Nb3SiN [Cmcm, No. 63] / r2SCANh / net magnetization: 0.00 μ_B/atom
Al2Tc [Fddd, No. 70] / r2SCAN meta-GGA / net magnetization: 0.26 μ_B/atom
W5La36AsO72 [P-1, No. 2] / r2SCAN meta-GGA (remark: the magnetic order is undecided) / net magnetization: 0.01 μ_B/atom
Pr4Te3Se [R-3m] / r2SCAN meta-GGA (remark: 4f moments left out) / net magnetization: 0.00 μ_B/atom